ordered TiS1.75Te0.25 in Pm, monoclinic, biaxially strained by -1% in the (001) plane / PBE+D3(BJ) / longest distance from Ti to its first shell of neighbours 2.462 Å / strain normal to the (001) plane 0.852 %
ordered Zr0.5Ti0.5Si2 in F222, orthorhombic, [001] axis strained uniaxially by +3% / PBEsol / longest distance from Ti to its first shell of neighbours 2.879 Å / mean transverse strain -0.443 %
TaTi in Cmmm, orthorhombic, biaxially strained by -0.5% in the (010) plane / PBE / longest distance from Ti to its first shell of neighbours 2.849 Å / strain normal to the (010) plane 0.556 %
C54 TiSi2 in Fddd, +2.25% biaxial strain in the (001) plane / PBE / longest distance from Ti to its first shell of neighbours 2.839 Å / strain normal to the (001) plane -0.700 %
TiRuNi2Si8 in Cmmm, at 8 GPa / PBEsol / longest distance from Ti to its first shell of neighbours 2.521 Å / change in volume -4.476 %
PtSiTi in Pnma, orthorhombic, biaxially strained by +1.2% in the (100) plane / r2SCAN / longest distance from Ti to its first shell of neighbours 3.335 Å / strain normal to the (100) plane -1.074 %
TiOCl (titanium(III) oxide chloride) in Pmmn, orthorhombic, biaxially strained by +1.5% in the (001) plane / r2SCAN+D3(BJ) / longest distance from Ti to its first shell of neighbours 2.046 Å / strain normal to the (001) plane -1.325 %
FeB-type titanium monosilicide in Pnma, orthorhombic, [001] axis strained uniaxially by +3% / PBE / longest distance from Ti to its first shell of neighbours 2.797 Å / mean transverse strain -0.613 %